Na$_2$Al$_2$(PO$_4$)$_2$(SO$_4$) [Cc, monoclinic] / HSE06 / computed minimum direct band gap 7.30 eV
CaO$_3$ [Aea2, orthorhombic] / r2SCAN / lattice contribution to the thermal conductivity along a at 300 K (Boltzmann transport, r2SCAN functional) 3.04 W/m-K / phonon thermal conductivity along b at 300 K from r²SCAN Boltzmann transport calculations 3.15 W/m-K / phonon thermal conductivity along the c axis at 300 K from r2SCAN Boltzmann transport calculations 2.80 W/m-K / Λ at κ$_{cum}$/κ$_L$ = 0.5 (r2SCAN phonon BTE, 300 K) 6.6 nm / isotopically pure average lattice thermal conductivity at 300 K (r2SCAN, BTE) 3.01 W/m-K / r2SCAN BTE 4ph share of heat-carrying phonon scattering at T = 300 K 38.2 %
ZnTeO$_4$ [Pbcn, orthorhombic] / Boltzmann equation in r2SCAN / relative coherence contribution to the lattice thermal conductivity at 300 K (BTE, r2SCAN) 8.30 % / ratio of maximum to minimum directional lattice thermal conductivity at 300 K from the Boltzmann transport equation with the r2SCAN functional 1.55 / r2SCAN phonon thermal conductivity κ$_{ph}$ in the direction of poorest heat conduction at 300 K 3.31 W/m-K / mean relative phonon linewidth at 300 K (BTE, r2SCAN) 2.44 % / orientation-averaged phonon thermal conductivity at 300 K from r²SCAN Boltzmann transport calculations 4.22 W/m-K
BaAu$_3$Ga$_4$ [P4/mmm, tetragonal] / r2SCAN / formation enthalpy -0.49 eV per atom
Ag$_2$Nb$_4$O$_{11}$ [Cc, monoclinic] / r2SCAN / formation enthalpy -2.42 eV per atom
Ca$_2$BiF [P4/nmm, tetragonal] / r2SCAN / net magnetic moment μ 0.00 μ_B/atom
Ho4PtSi3 [Pmm2] / r2SCAN / atomic volume 21.5 Å3/atom
Rb$_3$NaCr$_2$O$_8$(10$\bar{1}$1) surface [P$\bar{3}$m1, trigonal], spin polarization neglected / r2SCAN / surface energy 0.36 J/m²
CdGaAsS [R3m] / r2SCAN / calculated density 5.02 g cm⁻³ / decomposition energy (negative if stable) 12 meV per atom / energy of cohesion 3.05 eV per atom
Tl$_2$Nb$_3$Cl$_9$ [C2/m, monoclinic] / r2SCAN+rVV10 / calculated density 4.78 g cm⁻³ / decomposition energy (negative if stable) -29 meV per atom / energy of cohesion 4.15 eV per atom
Ta$_2$Cr$_2$C$_3$(31$\bar{1}$) surface [C2/m, monoclinic] / r2SCAN / workfunction 4.08 eV
RbSbBrF$_3$ [P$\bar{1}$, triclinic] / r2SCAN+rVV10 / shear modulus 11 GPa / Young's modulus (Y) 27 GPa